Simulation summary

When CdZn3SeS2Te [Cm] is calculated with optB86b-vdW (remark: doubtful: it includes the strain energy of another functional's geometry), the mixing enthalpy with respect to Cm CdZn3S3Te and Cm CdZn3Se3Te is 5.409 meV atom⁻¹.